Computed values

crystal; case; method; remark; absolute oxygen-17 quadrupolar coupling C_Q averaged over all oxygen atoms [MHz]; mean absolute ¹⁷O C_Q of the 67 OM3 sites (M = metal) [MHz]; mean absolute ¹⁷O C_Q of the 29 OM4 sites (M = metal) [MHz]
amorphous InGaZnO4 of low density (5.24 g/cm³); 96 O atoms, defect-free, quenched sample 1; r²SCAN with semicore states; "such values missed their lab check; a learned potential made the glass"; 4.16; 4.80; 2.66